Simulation summary

bare a-Al$_2$O$_3$ surface, surface Al atom (bonded to 3 O; 0.5 Å below the surface's top heavy atom) | PBEsol ΔSCF on r²SCAN+rVV10 geometries (remark: one small patch, and a learned potential made the glass; its calibration, in a metal, may not carry over) | core-level Al 2p3/2 binding energy (from the vacuum level, calibrated to one measured line) 79.82 eV